When a fluorine atom occupying an oxygen lattice site neighboring an yttrium atom occupying a zirconium lattice site in monoclinic O₂Zr [P2₁/c] (charge -1, spin 1/2, on the O site with 3 Zr at a mean 2.09 Å, about C1 symmetry, nucleus: Zr with 7 O at 2.05 to 2.29 Å, 5.71 Å from the atom with the most spin) is calculated with DD-PBE0 on HSE06 geometries (remark: hardly checked against measurements for such a metal; much of the isotropic part may be the PAW potential's error; the isotropic part is numerically unsure by about 3 MHz; the orbital term is left out, and may be large; the isotropic part lacks core polarization), the isotropic component of the ⁹¹Zr hyperfine tensor is -7.29 MHz.